{"compound": "orthorhombic Dy2Al3Ge4", "space_group": "Cmce", "method": "r2SCAN meta-GGA", "interband ε2 (0.5 eV)": 46, "interband ε2 (0.75 eV)": 38, "interband ε2 (1 eV)": 42, "interband ε2 (1.25 eV)": 44, "interband ε2 (1.5 eV)": 43, "interband ε2 (2 eV)": 35}